Simulation summary

According to r²SCAN+rVV10, Cs2RbInCl6 [Fm-3m, cubic] has a ρ$_{calc}$ of 3.32 g/cm³, an energy above the convex hull of competing phases of 29 meV/atom and a cohesive energy of 3.32 eV per atom.